Simulation summary

cubic MgAg(110) grown on hexagonal AgCoO₂(101̄4) by r2SCAN+rVV10 -> minimum interfacial distance 1.92 Å, interface dipole Δ -1.04 eV
cubic LaPb₃(100) grown on tetragonal Zr₃GeO₈(001) by r2SCAN+rVV10 -> minimum interfacial distance 2.28 Å, interface dipole Δ -1.83 eV
trigonal Ti₂O(0001) grown on trigonal CaMg₂As₂(0001) by r2SCAN+rVV10 -> minimum interfacial distance 2.68 Å, interface dipole Δ 2.25 eV
cubic LuPd(110) grown on rhombohedral Ni₃S₂(011̄2) by r2SCAN+rVV10 -> minimum interfacial distance 2.43 Å
orthorhombic TaB(111) grown on rhombohedral BiAlO₃(112̄0) by r2SCAN+rVV10 -> minimum interfacial distance 1.94 Å, interface dipole Δ -0.12 eV
hexagonal YCu₅(101̄0) grown on hexagonal CaIn₂P₂(0001) by r2SCAN+rVV10 -> minimum interfacial distance 2.48 Å, interface dipole Δ -0.84 eV
hexagonal Pd₂Si(112̄1) grown on orthorhombic Si₂N₂O(100) by r2SCAN+rVV10 -> minimum interfacial distance 1.69 Å
rhombohedral PtCoO₂(0001) grown on trigonal SiO₂(011̄1) by r2SCAN+rVV10 -> minimum interfacial distance 1.96 Å, interface dipole Δ 0.50 eV
I4/mmm In(001) on Pmn21 Cu2CdSiSe4(010) by r2SCAN+rVV10 -> minimum interfacial distance 2.67 Å, interface dipole Δ -0.32 eV
cubic LaSe(100) grown on cubic YPtSb(100) by r2SCAN+rVV10 -> minimum interfacial distance 2.63 Å, interface dipole Δ -1.20 eV
cubic V₃Sb(111) grown on trigonal Nd₂O₂S(0001) by r2SCAN+rVV10 -> minimum interfacial distance 1.91 Å, interface dipole Δ 1.29 eV
rhombohedral Ni₃Se₂(101̄1) grown on cubic GaSb(110) by r2SCAN+rVV10 -> minimum interfacial distance 2.47 Å, interface dipole Δ 0.19 eV